{"compound": "cubic Y2O3", "space_group": "Ia-3", "system": "Fe on Y's site, charge +2, spin 3/2, on the Y site with 6 O at a mean 2.28 Å, about S6 symmetry", "method": "DD-PBE0 on HSE06 geometries", "sum of Fe atomic spin populations [electrons]": 3.34, "sum of O atomic spin populations [electrons]": -0.37, "sum of Y atomic spin populations [electrons]": 0.03}
{"compound": "hafnon (HfSiO4)", "system": "Fe_Hf, q = +1, S = 7/2, approximately C1 symmetry", "method": "r2SCAN on HSE06 geometries", "sum of Fe atomic spin populations [electrons]": 4.24, "sum of Hf atomic spin populations [electrons]": -0.01, "sum of O atomic spin populations [electrons]": 2.77, "sum of Si atomic spin populations [electrons]": 0.01}
{"compound": "argutite (GeO2)", "system": "Fe_Ge, charge +1, spin 3/2, about D2h symmetry", "method": "r2SCAN on HSE06 geometries", "sum of Fe atomic spin populations [electrons]": 2.51, "sum of Ge atomic spin populations [electrons]": 0.02, "sum of O atomic spin populations [electrons]": 0.47}
{"compound": "α-GaN", "system": "nearest-neighbor Mg_Ga–Fe_Ga pair, charge q = 0, electron spin 2, symmetry ≈ Cs", "method": "HSE06 hybrid DFT", "sum of Fe atomic spin populations [electrons]": 3.75, "sum of Ga atomic spin populations [electrons]": 0.13, "sum of Mg atomic spin populations [electrons]": 0.00, "sum of N atomic spin populations [electrons]": 0.13}